Co₂Cu₂Al₃ intermetallic (I4mm, No. 107) by r2SCAN+rVV10 => net moment 0.2 μB per atom
TiAlTa₂O₈ (titanium aluminum tantalum oxide) (I-4, No. 82) by r²SCAN => net moment 0.1 μB per atom
SrFeBi₂O₆ (strontium iron bismuth oxide) (R3, No. 146), magnetic configuration: parallel by HSE06 => net moment 0.4 μB per atom
U₂NiZnSn₂ intermetallic (P-6m2, No. 187) by SOGGA11 => net moment 0.0 μB per atom
Zr2VNiGe2 (P-4m2) by PBEsol => net moment 0.2 μB per atom
ScNi₅ intermetallic (P6/mmm, No. 191) by PBEsol => net moment 0.2 μB per atom
CaCoOS (Cmc2₁, No. 36) by PBEsol => net moment 0.0 μB per atom
CuMn₂Se₄ (copper manganese selenide) (Fd-3m, No. 227), magnetic configuration: parallel by r²SCAN => net moment 1.0 μB per atom
MnFe4Pd2Ni (P4/mmm), +2.4% uniaxial strain along [100] by LDA => net moment 2.0 μB per atom
iron monoxide (P6₃/mmc, No. 194) by r2SCAN+SOC => net moment 2.0 μB per atom
BaCuCrAs2 (I-4m2), spins parallel by HSE06 => net moment 0.6 μB per atom
TcCl6 (P-31m) by BEEF-vdW => net moment 0.1 μB per atom
CrSnO₂ (chromium tin oxide) (P6₃/mmc, No. 194), ↑↑↓↓ by MS0 => net moment 0.0 μB per atom
Fe₃Pd₂Ni intermetallic (Imma, No. 74) by r2SCAN+rVV10 => net moment 1.8 μB per atom
NbCoSe₂ (niobium cobalt selenide) (P-4m2, No. 115), biaxially strained by +2.4% in the (001) plane by r2SCAN+rVV10 => net moment 0.1 μB per atom
FePt6Hg (P4/mmm) by rSCAN => net moment 0.6 μB per atom